First-principles data

- slab model of the orthorhombic Pca21 Hf0.5Zr0.5O2 (111) surface (free-standing, 4 cation layers), 4 H2O adsorbed per side and 1 H⁺ moved to the negative side from the positive side for every 45 Å², alternately stacked Hf and Zr planes, polar direction parallel to c: r²SCAN+rVV10 (remark: not checked against measurements; some molecules are loosely bound and turn easily; sensitive to the arrangement of H; the k-mesh can miss a band edge) E_vac − E_CBM(bulk) at the positive polar face 1.72 eV